Calculated properties

Compound; System; Functional; Remark; Result
amorphous Si2N2O with 1.7 NH2, 3.4 OH and 3.4 NH per nm²; etch step (*N)(*O)2Si(NH2) + HCl(g) → (*O)2SiCl(NH2) + *NH (HCl breaking the Si-N back bond), at the Si that starts bonded to O at 1.63, O at 1.64, N at 1.71 and N at 1.72 Å, whose 1.72 Å bond breaks, 1.18 nm² cell; r2SCAN+rVV10; "one patch of a glass that a learned potential made; one site of one small amorphous model; the surface is metastable, as it has a lower form"; theoretical electronic gap of the starting thin slab model, counting surface states 4.44 eV
(101) face of α-cristobalite SiO2 carrying 4.9 OCH3 per nm²; etch step (*O)3Si(OCH3) + HCl(g) → (*O)3SiCl + CH3OH(g) (HCl replacing OCH3), periodic slab with a lateral area of 1.63 nm²; HSE06-D3(BJ)//r2SCAN+rVV10; -; "theoretical electronic gap of the starting thin slab model, counting surface states 6.95 eV; highest occupied level of the slab relative to the vacuum level before reaction -7.59 eV; slab LUMO energy vs. vacuum before the reaction step -0.64 eV; theoretical HOMO–LUMO gap of the thin slab at the transition state, including surface states 6.45 eV; theoretical electronic band gap of the thin slab model at the end of the step, including surface states, with any evolved gas removed 7.10 eV; top of the slab's occupied states relative to vacuum at the end of the step, with any evolved gas removed -7.72 eV"
Si(110) with a single hydrogen atom chemisorbed on each first-layer silicon atom; etch step (*Si)(*SiH)2Si• + ClF3(g) → (*Si)(*SiH)2SiF + ClF2(g) (the dangling bond taking F from ClF3), periodic slab with a lateral area of 1.25 nm²; HSE06-D3(BJ)//r2SCAN+rVV10; its k-points omit Γ, so the gap may be too wide; "theoretical electronic gap of the starting thin slab model, counting surface states 1.57 eV; highest occupied level of the slab relative to the vacuum level before reaction -5.28 eV; slab LUMO energy vs. vacuum before the reaction step -3.71 eV"
dimerized Si0.5Ge0.5(100)-(2×1) with all dimer atoms singly capped by fluorine; "etch step (*Ge)(*Si)GeF2 + HF(g) → (*Si)GeF3 + *GeH (HF breaking the Ge-Ge back bond; once the site has reacted with 1 F2), at the Ge (initially F 1.72/1.78 Å, Si 2.40 Å, Ge 2.43 Å) where the 2.43 Å bond breaks, 1.22 nm² cell area"; HSE06-D3(BJ)//r2SCAN+rVV10; "its k-points omit Γ, so the gap may be too wide; one random arrangement of the alloy"; "theoretical electronic gap of the starting thin slab model, counting surface states 1.91 eV; highest occupied level of the slab relative to the vacuum level before reaction -7.39 eV; slab LUMO energy vs. vacuum before the reaction step -5.48 eV; theoretical HOMO–LUMO gap of the thin slab at the transition state, including surface states 1.69 eV; theoretical energy gap E_g of the thin slab with its surface states after reaction, before product desorption 2.03 eV"